Zr2CSe [P63/mmc], at the lattice parameters of Zr2CS by PBEsol -> density of states within about 0.2 eV of the Fermi energy 0.176 states/eV per atom
tin carbide (SnC) [P3m1] by PBE -> density of states within about 0.2 eV of the Fermi energy 0.109 states/eV per atom
CuNi2Ti [Fm-3m], at the lattice parameters of TiNi2Au by r²SCAN -> density of states within about 0.2 eV of the Fermi energy 0.916 states/eV per atom, mean magnitude of the group velocity on the Fermi surface 3.424 10⁵ m/s, maximum local spin moment 0.036 μB
A15 Mo3Ga [Pm-3n] by PBE -> density of states within about 0.2 eV of the Fermi energy 0.451 states/eV per atom
GeSi2C2Sn [Imm2], -0.75% (010) biaxial strain by TPSS -> density of states within about 0.2 eV of the Fermi energy 0.244 states/eV per atom
NiCu2Ag [F-43m] by LDA (VWN) -> density of states within about 0.2 eV of the Fermi energy 0.465 states/eV per atom, mean magnitude of the group velocity on the Fermi surface 5.738 10⁵ m/s
NbTa [Pm-3m] by rVV10 -> density of states within about 0.2 eV of the Fermi energy 1.494 states/eV per atom, mean magnitude of the group velocity on the Fermi surface 5.371 10⁵ m/s
Pb4Ge3Sn [P3m1] by PBEsol -> density of states within about 0.2 eV of the Fermi energy 0.294 states/eV per atom
Cd2Au3 [C2/m] by PBEsol -> density of states within about 0.2 eV of the Fermi energy 0.268 states/eV per atom
VTaK2O6 [P4mm] by PBE (remark: doubtful) -> density of states within about 0.2 eV of the Fermi energy 0.037 states/eV per atom
titanium(II) sulfide (TiS) [P63/mmc], +1.5% (0001) biaxial strain by r²SCAN -> density of states within about 0.2 eV of the Fermi energy 0.727 states/eV per atom, mean magnitude of the group velocity on the Fermi surface 2.766 10⁵ m/s, strain energy 4.846 meV atom⁻¹, average in-plane normal stress (+ tensile, − compressive) 3.104 GPa
Ga4Se3Te3 [P2/m] by PBE+D3(BJ) -> density of states within about 0.2 eV of the Fermi energy 0.305 states/eV per atom